Computed values

r2SCAN predicts that BaLaMg4 (F-43m) has a modulus of rigidity of 17.2 GPa, a Young modulus of 43.2 GPa, a Poisson ratio of 0.26, a density ρ of 3.34 g/cm³, a bulk modulus (K) of 29.5 GPa and a universal elastic anisotropy index of 0.06.
r2SCAN+U+rVV10 gives NiO2 (R-3m) a density-of-states mass of conduction electrons of 3.7 m0, an effective density of states at the conduction band edge at 300 K of 1.8e+20 cm⁻³, a gap to the next-higher conduction band of 0.96 eV, a hole effective mass of 2.1 m0, a hole density-of-states effective mass of 7.7 m0 and a N_V (300 K) of 5.4e+20 cm⁻³.
r2SCAN shifted to the HSE06 gap + SOC predicts that TlPb2Br5 (I4/mcm) has a n(0) of 2.43, an optical permittivity ε_opt of 5.89, an index of refraction n for 589 nm light of 2.61, a birefringence in the long-wavelength limit of 0.064, a birefringence Δn at 589 nm of 0.080 and a V-number of 9.5.
r2SCAN + SOC predicts that Nb5MnRu10B4 (P4/m) has a total spin magnetisation (μ₀M_spin) of 0.13 T.